{"formula": "C15 Au2Pb", "case": "+3.6% biaxial strain in the (110) plane, other dimensions held", "xc": "DFT-r2SCAN", "remark": "without LO-TO splitting", "highest-frequency Γ mode without LO–TO splitting [cm⁻¹]": 144}
{"formula": "Rb2CuBiCl6", "sg": "P-3m1", "xc": "PET-OMat-S (machine-learned potential)", "remark": "without LO-TO splitting", "highest-frequency Γ mode without LO–TO splitting [cm⁻¹]": 250}
{"formula": "CuAu-ordered InGaSb2", "case": "+1% biaxial strain in the (001) plane", "xc": "PBE+D3(BJ)", "remark": "without LO-TO splitting", "highest-frequency Γ mode without LO–TO splitting [cm⁻¹]": 195}
{"formula": "NaNbS2", "sg": "P6_3/mmc", "case": "-2.4% biaxial strain in the (10-10) plane", "xc": "PET-MAD-S 1.6 (machine-learned potential)", "remark": "without LO-TO splitting", "highest-frequency Γ mode without LO–TO splitting [cm⁻¹]": 419}
{"formula": "SrCaSn2O6", "sg": "P4/mmm", "xc": "MACE-MPA-0 (machine-learned potential)", "remark": "without LO-TO splitting", "highest-frequency Γ mode without LO–TO splitting [cm⁻¹]": 773}
{"formula": "InY3Al2N6", "sg": "P3m1", "xc": "SevenNet-0 (machine-learned potential)", "remark": "without LO-TO splitting", "highest-frequency Γ mode without LO–TO splitting [cm⁻¹]": 695}
{"formula": "Al3GaN4", "sg": "Pm-3m", "xc": "PET-OMat-S (machine-learned potential)", "remark": "without LO-TO splitting", "highest-frequency Γ mode without LO–TO splitting [cm⁻¹]": 658}
{"formula": "MoAg", "sg": "P-6m2", "xc": "SevenNet-l3i5 (machine-learned potential)", "remark": "without LO-TO splitting", "highest-frequency Γ mode without LO–TO splitting [cm⁻¹]": 192}
{"formula": "Zn2NBr", "case": "free-standing 2D crystal, +2% biaxial strain in its plane", "xc": "DFT (LDA)", "remark": "without LO-TO splitting", "highest-frequency Γ mode without LO–TO splitting [cm⁻¹]": 645}
{"formula": "Ag2BiAsS4", "sg": "C2/m", "xc": "PET-OMat-S+D3(BJ) (machine-learned potential)", "remark": "without LO-TO splitting", "highest-frequency Γ mode without LO–TO splitting [cm⁻¹]": 273}
{"formula": "LuTaO4", "sg": "Cmmm", "xc": "SevenNet-0 (machine-learned potential)", "remark": "without LO-TO splitting", "highest-frequency Γ mode without LO–TO splitting [cm⁻¹]": 768}
{"formula": "ZrTi4N5", "sg": "R-3m", "xc": "PET-OMAD-S (machine-learned potential)", "remark": "without LO-TO splitting", "highest-frequency Γ mode without LO–TO splitting [cm⁻¹]": 612}
{"formula": "WMoTe4", "case": "sheet, -0.8% biaxial strain in its plane", "xc": "Stillinger-Weber (force field)", "remark": "without LO-TO splitting", "highest-frequency Γ mode without LO–TO splitting [cm⁻¹]": 315}
{"formula": "AgCuAl2", "sg": "P-6m2", "case": "-1.5% biaxial strain in the (0001) plane", "xc": "DFT-PBEsol", "remark": "without LO-TO splitting", "highest-frequency Γ mode without LO–TO splitting [cm⁻¹]": 296}
{"formula": "BiSbTe3", "case": "sheet", "xc": "DFT-PBEsol", "remark": "without LO-TO splitting", "highest-frequency Γ mode without LO–TO splitting [cm⁻¹]": 170}
{"formula": "δ-TaN", "sg": "Fm-3m", "xc": "DFT-PBE", "remark": "without LO-TO splitting", "highest-frequency Γ mode without LO–TO splitting [cm⁻¹]": 381}